Simulation summary

AlCoSc (Amm2, #38), (2 1 1) face; DFT (r2SCAN); surface energy: 1.72 J/m2
Zn₂Rh₃Ti (P3̄m1, #164), (101̄3) face; r²SCAN+rVV10; surface energy: 2.51 J/m2
Ti₄GeSi₃ (P2₁/m, #11), (0 1 4) face; DFT (r2SCAN); surface energy: 1.47 J/m2
TlPt₅Si (P4/mmm, #123), (1 1 2) face; DFT (r2SCAN); surface energy: 1.45 J/m2